Simulation summary

Formula  Space group  Method  Shear modulus G [GPa]  Modulus of elasticity in tension [GPa]
Mg3RhO6  Ia-3  DFT-r2SCAN  74  190
YCr2Si2C  P4/mmm  DFT-PBEsol  118  288